Simulation summary

r2SCAN ΔSCF on r2SCAN+rVV10 geometries run on clean GaAs(110) surface, surface As atom (bonded to 3 Ga, and to W of the adsorbate; 0.2 Å below the adsorbate-free surface's top heavy atom) beside intact adsorbed WF6, coverage 0.74 × 10¹⁴ cm⁻² (remark: its lab check passed, but had no case like this; its calibration, in a metal, may not carry over) finished: As 3d5/2 BE (vs. E_vac of the adsorbate-free surface, one-point calibration to experiment) = 45.92 eV